DFT results

Within DFT (r2SCAN), the Σ3(110)/(114)[1-10] asymmetric tilt GB in bcc W is found to have a minimum W-W internuclear distance of 2.51 angstrom.